| Crystal | Symmetry | System | Functional | Computed energy band gap [eV] | measured |
|---|---|---|---|---|---|
| hafnium oxide (HfO2) | #29 | -2.25% uniaxial strain along [001], other dimensions held | HSE06 | 6.17 | HfO2 (phase not stated): band gap 5.6 eV (approximate, gate dielectric) |
| Te2Se | #186 | started as Cmc21 | B3LYP | 1.26 | - |
| Co-Cu-Al compound CoCu4Al2 | #166 | - | PBEsol | 0.00 | - |
| V-Co compound V7Co | #229 | - | HSE06 | 0.00 | - |